Sr3Sc2O5S [P4/mmm], +2.25% biaxial strain in the (001) plane, other dimensions held; HSE06; calculated band gap 4.40 eV